{"compound": "gaseous InF3(NHMe2)", "system": "name: (dimethylamine)trifluoroindium", "method": "ωB97M-V//ωB97X-D3(BJ)", "remark": "not checked against measurements", "vertical ionisation energy (VIE) [eV]": 11.69, "adiabatic ionization energy (cation is a weakly bound complex of fragments) [eV]": 9.22, "adiabatic electron affinity EA_ad [eV]": 1.22, "VDE (anion) [eV]": 2.49}
{"compound": "an adlayer of atomic P on Ni/Si-terminated NiSi(010) (axes b < a < c)", "system": "1.16 nm² cell", "method": "rev-vdW-DF2", "surface work function at 14.7 adsorbates/nm² [eV]": 4.93, "layer-averaged Bader charge of the adsorbates at a surface density of 14.7 nm⁻² [e]": -0.23}
{"compound": "CH2NH2 adsorbed on Al-terminated theta-CuAl2(001)", "method": "rev-vdW-DF2", "remark": "this method missed its lab check", "formation energy E_f with respect to gaseous CH4, NH3 and H2 [eV]": 0.30}
{"compound": "amorphous 1:3:2 indium-gallium-zinc oxide", "system": "O atom (bonded to 3 Ga; 2.64 Å from the defect) at interstitial H (charge +1; as a hydroxyl; nearest metals Ga at 2.3 Å, Zn at 2.4 Å, Zn at 2.7 Å, Zn at 2.7 Å and Ga at 3.2 Å)", "method": "DFT-r2SCAN", "remark": "not checked against measurements; a learned potential made the glass; without the cell's charged background, about 0.2 eV higher per unit of positive charge; with the core hole its sign may differ", "O 1s binding energy shift without final-state effects, relative to the O average in the defect-free film [eV]": 0.59, "ΔE_B(O 1s, initial state) with respect to the same site in the defect-free cell [eV]": 0.23}
{"compound": "pair of neutral Li and Au atoms in vacuum", "system": "for the lowest-energy unrestricted determinant found", "method": "scalar-relativistic PBE0", "remark": "unlike r2SCAN's", "net unpaired electron count at an internuclear distance of 0.3 Å": 0.00}
{"compound": "amorphous SiN:H containing 20 at.% hydrogen (modeled as Si44N62H26)", "system": "reaction Si-N + NH3 → Si-NH2 + H-N of one molecule with one Si-N bond, at one 1.78 Å bond picked for a low transition state, with the attacked Si bonded to 1 H and 3 N, and the leaving N to 3 Si at angles of 107° and 120° to the bond, at the transition state", "method": "r2SCAN+rVV10", "remark": "the glass is a bond-switching model", "Bader charge on Si at the site of attack [e]": 2.96, "leaving N Bader charge [e]": -2.20, "Bader charge of the molecule-derived N [e]": -1.44, "net Bader charge on the transferring H [e]": 0.49}
{"compound": "AlH(N(CH3)3)* → Al(N(CH3)3)* + H* on W(110)", "method": "rev-vdW-DF2", "remark": "this method missed its lab check", "E_a from the adsorbed reactant [eV]": 0.10}
{"compound": "RhF3 adsorbed on Rh(111)", "method": "optB88-vdW//rev-vdW-DF2", "remark": "the same calculation in rev-vdW-DF2 missed its lab check; some starts fell apart, so it may be short-lived", "energy of adsorption (negative = exothermic) [eV]": -3.75, "E_form (ref. Rh(s), HF(g), H2(g)) [eV]": 0.82}
{"compound": "hydrogenated amorphous silicon carbide (SiC:H) with 42% H (modelled as Si40C44H60)", "system": "one HCl molecule, at one cell's lowest site, centred 2.25 Å from the nearest atom of the undisturbed glass, closest contact H to C 1.79 Å", "method": "rev-vdW-DF2 on r2SCAN+rVV10 geometries", "remark": "not checked against measurements; the glass is a bond-switching model; for the intact gas, which may also react with the glass", "binding energy of the dissolved species in the host (free gas as zero, negative if bound) [eV]": -0.18}
{"compound": "gas-phase reaction BH2(CF3) → BH(CF3) + H", "method": "a collision-limit estimate on r2SCAN-D4//PBE0-D3(BJ)", "remark": "not checked against measurements", "upper-bound log10 k(p→∞) at 200 °C, with k in s⁻¹": -30.3, "upper-bound log10 k(p→∞) at 300 °C, with k in s⁻¹": -22.1, "upper-bound log10 k(p→∞) at 400 °C, with k in s⁻¹": -16.3}
{"compound": "perovskite phase of NdLuO3", "system": "Pnma structure fully optimized at 0 GPa, pseudocubic axes chosen so that a ≤ b ≤ c", "method": "DFT-PBEsol", "remark": "the same calculation in r2SCAN+rVV10 missed its lab check", "a-axis soft-mode frequency [1/cm]": 135, "soft-mode frequency ω_s in the b direction [1/cm]": 135, "soft phonon frequency for polarization along c [1/cm]": 88, "proportion of the ionic dielectric response along a arising from the soft phonon": 0.17, "fraction of the b-axis ionic permittivity due to the soft mode": 0.17, "fractional soft-mode contribution to ε_ion along c": 0.38}
{"compound": "tBuNH2 adsorbed on Si(100)-(2×1), with one Cl on each dimer atom", "system": "coverage 0.85 per nm², reacted: its N on 1 Si, Cl came loose from the slab, and in the surface 1 Si-Cl bond opened", "method": "HSE06-D3//r2SCAN+rVV10", "remark": "not checked against measurements; other products may be lower", "reactive adsorption energy relative to the gas-phase molecule (negative = exothermic) [eV]": -0.38}
{"compound": "a 4-atom Ni cluster on bare MgO(100)", "system": "unreacted with the surface", "method": "r2SCAN+rVV10", "remark": "this method missed its lab check", "energy of the heaped or upright form less the flat-lying form [eV]": -0.41}
{"compound": "interstitial H in amorphous In-Ga-Zn oxide (In:Ga:Zn = 3:2:1)", "method": "DFT-r2SCAN", "remark": "a learned potential made the glass; not checked against measurements; leaves out levels buried in the valence band; some of its traps are shallow in r2SCAN, and may ionise in a larger cell", "standard deviation over sites of the filled Kohn-Sham defect level (charge -1, as a hydroxyl beside two trapped electrons) [eV]": 0.27}
{"compound": "ZnInGaO4", "space_group": "R3m", "system": "fluorine in an interstitial position", "method": "r2SCAN with HSE06 band edges + a polaron self-interaction correction", "remark": "a lower state may be missing", "0–0 transition energy for electron capture starting from charge state 0 [eV]": 1.99, "lattice reorganization energy λ (e⁻ capture, initial q = 0) [eV]": 0.98, "⟨ħω⟩ (e⁻ capture, initial q = 0) [meV]": 53, "S (Huang–Rhys, lower bound) for e⁻ capture at q = 0": 18.5, "classical electron capture barrier for charge state 0 [eV]": 0.26, "free-to-bound emission linewidth at room temperature (electron capture in charge state 0) [eV]": 0.61}
{"compound": "monoclinic Ga2O3", "system": "defect pair of gallium-site titanium and oxygen-site nitrogen, minimum-energy configuration at every charge state", "method": "DFT-HSE06", "remark": "the pair may not be bound; not checked against measurements", "ΔE_form at ε_vol = -1.5% (hydrostatic), q = +2, E_F at VBM [meV]": 86, "ΔE_form at ε_vol = +1.5% (hydrostatic), q = +2, E_F at VBM [meV]": -84, "formation energy at -2% (001) biaxial strain relative to the unstrained crystal, charge state +2, Fermi level at the valence band maximum [meV]": 436, "formation energy at +2% (001) biaxial strain relative to the unstrained crystal, charge state +2, Fermi level at the valence band maximum [meV]": -217, "formation energy relative to the unstrained crystal at -1% strain under [100] uniaxial stress, charge +2, Fermi energy at the valence band edge [meV]": 102, "formation energy relative to the unstrained crystal at +1% strain under [100] uniaxial stress, charge +2, Fermi energy at the valence band edge [meV]": -96}